{"compound": "elementary step SiH2Cl2* → SiHCl2* + H* on the Si termination of NbSi2(10-12) at 5.2 nm⁻² I precoverage", "system": "1.53 nm² of surface per periodic cell", "method": "r2SCAN+rVV10//rev-vdW-DF2", "remark": "the same calculation in rev-vdW-DF2 missed its lab check on clean surfaces' barriers; the surface itself rearranges; the layer rearranges into a higher form than its reference, and a lower one may exist; the barrier may be far too high, as the top wasn't joined to the reactant; no saddle, as the path falls straight to the products", "E_max(proposed path) − E(adsorbed reactant) [eV]": 0.41}
{"compound": "Al(CH3)F* → AlF* + CH3* on Al/Ru-terminated RuAl(110)", "method": "rev-vdW-DF2", "remark": "this method missed its lab check; no saddle, as the path falls straight to the products", "E_max(proposed path) − E(adsorbed reactant) [eV]": 0.00}
{"compound": "CH3CH(CH2)O* dissociation to CH3CHCH2* + O* on the Ti5Si3(0001) surface exposing both Si and Ti", "method": "optB88-vdW//rev-vdW-DF2", "remark": "the same calculation in rev-vdW-DF2 missed its lab check; the program warned about an electronic state; no saddle, as the path falls straight to the products; the top lies below the separated reactants or products", "E_max(proposed path) − E(adsorbed reactant) [eV]": -0.04}
{"compound": "the reaction AlH(CH3)2Cl* → AlH(CH3)Cl* + CH3* on Al-terminated NiAl(100)", "method": "optB88-vdW//rev-vdW-DF2", "remark": "the same calculation in rev-vdW-DF2 missed its lab check; a bond is so stretched that an adsorbate may be little more than its pieces; the path may not begin at the reactant's pose; no saddle, as the path falls straight to the products; the top lies below the separated reactants or products", "E_max(proposed path) − E(adsorbed reactant) [eV]": -0.02}
{"compound": "elementary step Co(CO)3(NO)* → Co(CO)3* + NO* on CoAl(110) (Al/Co termination) precovered with 2.2 CH3CH(CH2)CH3 per nm²", "system": "0.91 nm² of surface per periodic cell", "method": "rev-vdW-DF2", "remark": "this method missed its lab check on clean surfaces' barriers; an adsorbed state may be short-lived; it may split as it lands; the layer rearranges into a higher form than its reference, and a lower one may exist; the barrier may be far too high, as the top wasn't joined to the reactant; no saddle, as the path falls straight to the products", "E_max(proposed path) − E(adsorbed reactant) [eV]": 0.43}
{"compound": "reaction Ru(CO)4* → Ru(CO)3* + CO* on Ru/Si-terminated CsCl-type RuSi(110) precovered with 6.2 CH3 per nm²", "system": "0.97 nm² of surface per periodic cell", "method": "optB88-vdW//rev-vdW-DF2", "remark": "the same calculation in rev-vdW-DF2 missed its lab check on clean surfaces' barriers; the surface itself rearranges; an adsorbed state may be short-lived; the layer rearranges into a higher form than its reference, and a lower one may exist; no saddle, as the path falls straight to the products; the top lies below the separated reactants or products", "E_max(proposed path) − E(adsorbed reactant) [eV]": -0.10}
{"compound": "reaction TiCpCl3* → Ti(cyclo[CCHCHCHCH])Cl3* + H* on Si-terminated C54-TiSi2(111) precovered with 13.9 H per nm²", "system": "1.36 nm² of surface per periodic cell", "method": "optB88-vdW//rev-vdW-DF2", "remark": "the same calculation in rev-vdW-DF2 missed its lab check on clean surfaces' barriers; the surface itself rearranges; the layer rearranges into a higher form than its reference, and a lower one may exist; may include a further rebuilding of the surface; no saddle was found on the path", "E_max(proposed path) − E(adsorbed reactant) [eV]": 1.48, "highest energy on the proposed pathway, relative to the vapour-phase reactant [eV]": 0.74, "difference in the proposed energy profile's maximum, precovered minus clean surface, with the gas phase as energy zero [eV]": 0.41}
{"compound": "surface reaction SiH2Cl2* → SiHCl2* + H* on NiSi (111), Ni/Si-terminated, carrying 1.9 Cp per nm² beforehand", "system": "1.54 nm² of surface per periodic cell", "method": "optB88-vdW//rev-vdW-DF2", "remark": "the same calculation in rev-vdW-DF2 missed its lab check on clean surfaces' barriers; an adsorbed state may be short-lived; getting through the layer probably has a higher barrier; no saddle, as the path falls straight to the products", "E_max(proposed path) − E(adsorbed reactant) [eV]": 0.09}
{"compound": "the reaction H2* → 2 H* on Ru(10-15) precovered with 1.8 dmbd per nm²", "system": "1.69 nm² cell, dmbd: 2,3-dimethylbutadiene", "method": "optB88-vdW//rev-vdW-DF2", "remark": "the same calculation in rev-vdW-DF2 missed its lab check on clean surfaces' barriers; an adsorbed state may be short-lived; it may split as it lands; no saddle was found on the path", "E_max(proposed path) − E(adsorbed reactant) [eV]": 0.00}
{"compound": "reaction Sc(Me-amd)Cp2* → Sc(Me-amd)(Cp)* + (Cp)* on Al/Sc-terminated Al3Sc(111)", "system": "Me-amd: N,N'-dimethylacetamidinate", "method": "RPBE//rev-vdW-DF2", "remark": "no saddle, as the path falls straight to the products; the reactant is unbound in this method, so this means little", "E_max(proposed path) − E(adsorbed reactant) [eV]": 1.15}
{"compound": "reaction CoCp(CO)2* → CoCp(CO)* + CO* on Co/Si-terminated CoSi(100) precovered with 2.6 N(CH3)2 per nm²", "system": "1.56 nm² of surface per periodic cell", "method": "optB88-vdW//rev-vdW-DF2", "remark": "the same calculation in rev-vdW-DF2 missed its lab check on clean surfaces' barriers; an adsorbed state may be short-lived; no saddle, as the path falls straight to the products", "E_max(proposed path) − E(adsorbed reactant) [eV]": 0.29}
{"compound": "reaction Rh(Me-amd)(CO)2* → Rh(CO)2* + Me-amd* on Rh(111) precovered with 11.4 Al per nm²", "system": "1.57 nm² cell, Me-amd: N,N'-dimethylacetamidinate", "method": "r2SCAN+rVV10//rev-vdW-DF2", "remark": "the same calculation in rev-vdW-DF2 missed its lab check on clean surfaces' barriers; the surface itself rearranges; the layer rearranges into a higher form than its reference, and a lower one may exist; an adsorbed state may be short-lived; it may split as it lands; the layer has a lower arrangement that the search missed; the search may have missed a lower arrangement of the layer; no saddle, as the path falls straight to the products; the slab's lower magnetic state isn't used; the top lies below the separated reactants or products", "E_max(proposed path) − E(adsorbed reactant) [eV]": -0.07}
{"compound": "RhF4* → RhF3* + F* on C-precovered Al/Rh-terminated RhAl(110) (7.9 C/nm²)", "system": "1.01 nm² of surface per periodic cell", "method": "rev-vdW-DF2", "remark": "this method missed its lab check on clean surfaces' barriers; the surface itself rearranges; the layer rearranges into a lower form than its reference; the layer has a lower arrangement that the search missed; counts from the reactant's rearranged layer; may include a further rebuilding of the surface; the layer is metastable; no saddle was found on the path; further bonds break past the saddle", "E_max(proposed path) − E(adsorbed reactant) [eV]": 0.00}
{"compound": "the reaction AlH3(N(CH3)3)* → AlH3* + N(CH3)3* on Al/Ir-terminated IrAl(110) precovered with 9.8 F per nm²", "system": "1.02 nm² cell", "method": "r2SCAN+rVV10//rev-vdW-DF2", "remark": "the same calculation in rev-vdW-DF2 missed its lab check on clean surfaces' barriers; the surface itself rearranges; a bond is so stretched that an adsorbate may be little more than its pieces; the layer rearranges into a lower form than its reference; it may split as it lands; the layer has a lower arrangement that the search missed; counts from the reactant's rearranged layer; the search may have missed a lower arrangement of the layer; may include a further rebuilding of the surface; no saddle was found on the path", "E_max(proposed path) − E(adsorbed reactant) [eV]": 1.08}
{"compound": "the reaction Mo(CH2CHCH2)4* → Mo(CH2CHCH2)3* + CH2CHCH2* on Mo(110) precovered with 2.9 CH2CHCH2 per nm²", "system": "1.75 nm² cell", "method": "r2SCAN+rVV10//rev-vdW-DF2", "remark": "the same calculation in rev-vdW-DF2 missed its lab check on clean surfaces' barriers; the layer rearranges into a higher form than its reference, and a lower one may exist; the search may have missed a lower arrangement of the layer; no saddle, and the path may rise further", "E_max(proposed path) − E(adsorbed reactant) [eV]": 0.27}
{"compound": "elementary step SiH3N(CH3)2* → SiH2N(CH3)2* + H* on the Si termination of CoSi2(111) at 5.4 nm⁻² Co precoverage", "system": "1.12 nm² of surface per periodic cell", "method": "RPBE//rev-vdW-DF2", "remark": "an adsorbed state may be short-lived; it may split as it lands; no saddle was found on the path", "E_max(proposed path) − E(adsorbed reactant) [eV]": 0.01}
{"compound": "the reaction Al(C2H5)3* → Al(C2H5)2* + C2H5* on Al-terminated Al3Ti(110) precovered with 17.9 Ti per nm²", "system": "1.4 nm² cell", "method": "RPBE//rev-vdW-DF2", "remark": "the program warned about an electronic state; an adsorbed state may be short-lived; it may split as it lands; no saddle, and the path may rise further", "E_max(proposed path) − E(adsorbed reactant) [eV]": 0.01}
{"compound": "process Hf(NH)F2(a) → Hf(HF)NF(a) at the Hf/N-terminated HfN(100) surface", "method": "rev-vdW-DF2", "remark": "this method missed its lab check; probably too high; no saddle, and the path may rise further", "E_max(proposed path) − E(adsorbed reactant) [eV]": 2.68}
{"compound": "elementary step Si2H6* → SiH3SiH2* + H* on the Si termination of TaSi2(10-12) at 9.2 nm⁻² Cl precoverage", "system": "1.53 nm² of surface per periodic cell", "method": "RPBE//rev-vdW-DF2", "remark": "the surface itself rearranges; the layer rearranges into a lower form than its reference; it may split as it lands; the layer has a lower arrangement that the search missed; counts from the reactant's rearranged layer; the top may be too high, as its layer is in a higher form than the reactant's; may include a further rebuilding of the surface; the layer is metastable; no saddle was found on the path; the reactant is unbound in this method, so this means little", "E_max(proposed path) − E(adsorbed reactant) [eV]": 2.48}
{"compound": "Ta(NH2)(HF)F4* decomposition to Ta(NH2)F4* and HF* over the N-terminated (10-11) facet of epsilon-TaN", "method": "RPBE//rev-vdW-DF2", "remark": "freeing the products takes more than this barrier; no saddle was found on the path; a reactant or product has no intact minimum; the top lies below the separated reactants or products", "E_max(proposed path) − E(adsorbed reactant) [eV]": -0.16}
{"compound": "reaction Ir(MeCp)(cod)* → Ir(cod)* + (MeCp)* on Ir(211) precovered with 7.7 CO per nm²", "system": "1.82 nm² cell, cod: 1,5-cyclooctadiene", "method": "r2SCAN+rVV10//rev-vdW-DF2", "remark": "the same calculation in rev-vdW-DF2 missed its lab check on clean surfaces' barriers; no saddle, and the path may rise further", "E_max(proposed path) − E(adsorbed reactant) [eV]": 0.63, "highest energy on the proposed pathway, relative to the vapour-phase reactant [eV]": -1.23}
{"compound": "reaction AlH2(Cp)* → AlH2* + (Cp)* on Al/Cu-terminated θ-CuAl2(101)", "method": "rev-vdW-DF2", "remark": "this method missed its lab check; no saddle was found on the path", "E_max(proposed path) − E(adsorbed reactant) [eV]": 0.57, "highest energy on the proposed pathway, relative to the vapour-phase reactant [eV]": -0.97}